According to r²SCAN-D4//ωB97X-D3(BJ), gaseous TaF5 (name: tantalum pentafluoride) (remark: not checked against measurements) has a vertical ionisation energy (VIE) of 13.97 eV, an AIE of 13.32 eV, an EA_vert of 0.33 eV, an adiabatic electron affinity of 1.03 eV and a vertical electron detachment energy of the anion of 2.39 eV.
According to r²SCAN + SOC, ilmenite-type AgBiO3 (r2SCAN-optimized geometry) (remark: its Fermi surface is small, so slight doping could change this greatly) has a (ρ₀λ)_a, constant mean free path of 202 ×10⁻¹⁶ Ω m², a ρλ along the c axis at constant λ of 172 ×10⁻¹⁶ Ω m² and a resistivity × mean free path (constant MFP, based on direction-averaged conductivity) of 191 ×10⁻¹⁶ Ω m².
According to PBE0-D3(BJ)/SMD//B3LYP-D4 with 12 explicit outer waters, the reaction [CrOF4(OH)]⁻ + HF ⇌ [CrOF5]⁻ + H2O in aqueous solution (remark: not checked against measurements, and ωB97M-V/SMD's mean absolute error on binding constants is 1.8 log units; a relaxation didn't converge; a species often fell apart among outer waters) has a log Keq at 25 °C of -5.2.
According to DFT-HSE06, polar orthorhombic (Pca21) HfO2 with Gd on 6.25% of the cation sites, Si on 3.12% of the cation sites and compensating vacancies on 1.56% of the O sites (stress-free, one quasi-random Hf29Gd2SiO63 cell, single domain, axis 1 the long one and 3 along the polarization as counted from fluorite) (remark: not checked against measurements) has a stiffness coefficient C44 of 81 GPa, a stiffness coefficient C55 of 70 GPa and a stiffness coefficient C66 of 110 GPa.
At the r²SCAN ΔSCF on r²SCAN+rVV10 geometries level, a surface Si atom (bonded to 3 Si, and to O of the adsorbate; 0.4 Å below the adsorbate-free surface's top heavy atom) beside reacted CF3COOH (split into C2F3O2 (on Si) and H (on Si)) on bare Si(100) in the p(2×2) buckled-dimer reconstruction (adsorbate coverage of 0.85 per nm²) (remark: other products may be lower) shows a Si 2p3/2 core-electron binding energy (CEBE) from the adsorbate-free substrate's vacuum level on a scale anchored to one measured line of 104.85 eV, a Si 2p3/2 chemical shift referenced to the substrate's own Si 2p3/2 line of 0.60 eV, a Si 2p3/2 BE shift from the substrate line (initial-state part only) of 0.44 eV and a core-hole screening contribution to the Si 2p3/2 BE shift relative to the substrate signal of 0.16 eV.
According to r²SCAN ΔSCF on HSE06 geometries, an As atom (bonded to 1 Al at 2.43 Å, 1 Ga at 2.44 Å and 1 In at 2.61 Å; 4.5 Å from the defect's centre; 1.0 Å into the In0.5Ga0.5As from the interface) at an As dangling bond (backed by one Al, one Ga and one In) (charge -1; 0.8 Å into the In0.5Ga0.5As from the interface) in a stack of Al2O3 on arsenic-terminated (001) In0.5Ga0.5As (remark: atoms' shifts narrowly missed their lab check; one small model of the interface; the alloy is an ordered stand-in) has an EB(As 3d) − ⟨EB⟩(As 3d inside defect-free In0.5Ga0.5As) of -0.88 eV.
At the LAK + Landauer transport level, Ag at the Σ5 (310)[001] symmetric tilt grain boundary in fcc Rh (replacing Rh, 1.09 solute atoms per nm²) (remark: the same calculation in r2SCAN missed its lab check on pure metals' clean boundaries; may not be converged) shows a solute-induced increase in specific grain boundary resistance of -0.001 fΩ m², an areal resistance of 0.501 fΩ m², a ⟨R⟩, average electron reflection probability of 54.4 % and a Landauer–Büttiker conductance per unit area of 1.085 ×10¹⁵ S/m².
According to B2GP-PLYP-D3(BJ)//ωB97X-D3(BJ), gaseous GaCl(NH3) (name: amminechlorogallium) (remark: not checked against measurements; the ion is at best metastable; a dipole-bound anion wouldn't show in this basis) has an electron affinity (adiabatic, anion in loosely held pieces) of -0.03 eV.
According to r²SCAN+rVV10, one NO molecule in amorphous Si-O-C network in which 9% of the atoms are C and none are H (model stoichiometry Si42C10O64) (energetically preferred site in one glass model, centered 3.04 Å from the nearest atom of the unperturbed network, closest approach N–O at 2.99 Å, guest at rest) (remark: the glass is a bond-switching model; the search can miss sites where the gas takes an electron or reacts) has a q_Bader(molecule) of -0.01 e, a spin population on the molecule normalised to that of the free molecule of 0.97, a guest molecule bond length of 1.165 angstrom, a maximum host-atom displacement of 0.04 angstrom and a glass strain energy of 0.01 eV.
According to r²SCAN+rVV10, tetrakis(dimethylamido)hafnium adsorbed on a full inhibitor layer of butylamine (bound by BuNH2 → C4H10N* + ½ H2; 2.5 per nm²) on clean (0001) facet of Ru (supercell area of 1.57 nm²) (remark: not checked against measurements) has a ΔE_ads for the molecularly adsorbed state (negative = stable) of -1.00 eV.
At the HSE06 (relaxed in HSE06) level, F on O's site in amorphous In-Ga-Zn oxide (In:Ga:Zn = 2:1:1) (at an O site originally bonded to Zn at 1.91 Å, Zn at 1.95 Å, In at 2.18 Å, In at 2.28 Å, Fermi level at the conduction band minimum, against ½F2 and ½O2) (remark: a learned potential made the glass; not checked against measurements; one site in one model; includes a lasting rearrangement of the glass) shows a formation energy in charge state -1 of 1.25 eV.
At the HSE06 (partly with r²SCAN force constants) + T-matrix and Boltzmann transport level, the point defect Co_Mg in rock-salt MgO (charge q = 0, 2S = 3, n_def = 1×10²⁰ cm⁻³) (remark: the same calculation in r2SCAN missed its lab check; leaves out scattering by the defect's spin or reorientation) shows a lattice thermal conductivity at 300 K with a boundary scattering length of 20 nm of 18.0 W m⁻¹ K⁻¹, a lattice thermal conductivity at 300 K with a boundary scattering length of 100 nm of 28.2 W m⁻¹ K⁻¹ and a lattice thermal conductivity at 300 K with a boundary scattering length of 1000 nm of 37.5 W m⁻¹ K⁻¹.